Calculated properties

formula & system & functional & remark & result \\
\hline
P4/nmm BiOF(001) on F-43m TaRuSb(110) & - & r2SCAN+rVV10 with HSE06 band edges & - & valence band offset ΔE$_v$ (positive if lower in TaRuSb) -3.67 eV \\
Ba$_{0.5}$Pb$_{0.5}$ZrO$_3$/LaScO$_3$ heterostructure, (001) orientation, at the in-plane lattice constant of Ba$_{0.5}$Pb$_{0.5}$ZrO$_3$ & - & a dielectric-dependent hybrid+SOC & this method failed a lab check: barrier for electrons & conduction band offset ΔE$_c$ (positive if lower in Ba$_{0.5}$Pb$_{0.5}$ZrO$_3$) 1.203 eV \\
Ga/AlAs (001) interface & - & r2SCAN & - & γ$_{int}$ 0.67 J/m^2 \\
amorphous HfO2 on Ge & - & r2SCAN & a learned potential made the glass; this method failed its lab check & volumetric mass density of the gate dielectric 8.912 g/cc; electronic dielectric constant of the gate insulator 4.128 \\
MgIr$_2$/ZnTe (110) interface & - & r2SCAN & - & γ$_{int}$ 0.38 J/m^2 \\
TiRh$_3$/4H-SiC (0001) interface & - & r2SCAN with HSE06 band edges & this method failed its lab check & electron Schottky barrier 1.44 eV; hole Schottky barrier 1.70 eV \\
NiB (010) on an As$_2$S$_3$ (010) substrate & - & r2SCAN+rVV10 & this method failed a lab check: work of separation & work of separation 0.60 J/m^2 \\
crystalline PtRe electrode on amorphous Al$_2$O$_3$, interfacial oxygen 7 nm⁻² & - & r2SCAN with HSE06 band edges & a learned potential made the glass; doubtful & hole Schottky barrier 2.133 eV \\
YGe$_3$ (001) on an InSe (0001) (P$\bar{6}$m2) substrate & - & r2SCAN+rVV10 & - & closest atomic contact across the interface 3.01 angstrom; interface dipole potential step ΔV -0.24 eV \\
interstitial H at the Si$_{0.75}$Ge$_{0.25}$/Si(001) interface & 1.69 × 10¹⁴ atoms per square centimeter & HSE06 & the alloy is an ordered stand-in & E(impurity at interface) − E(impurity in bulk Si) -0.02 eV; interfacial segregation energy relative to bulk Si$_{0.75}$Ge$_{0.25}$ -0.02 eV; partition energy in Si$_{0.75}$Ge$_{0.25}$ relative to Si 0.00 eV \\
Pbcm TlF(100) on Fm-3m Cs2PbCl6(100) & - & r2SCAN+rVV10 & - & work of separation 0.17 J/m^2; closest atomic contact across the interface 3.36 angstrom; interface dipole potential step ΔV 0.18 eV \\
Fm-3m LaTe(100) on P63mc ZnO(10-10) & - & r2SCAN+rVV10 & this method failed a lab check: work of separation & work of separation 1.29 J/m^2 \\